| crystal | space group | theory | electron effective mass [mₑ] |
|---|---|---|---|
| NaTlS | P3m1 | PBEsol+D3(BJ) | 0.38 |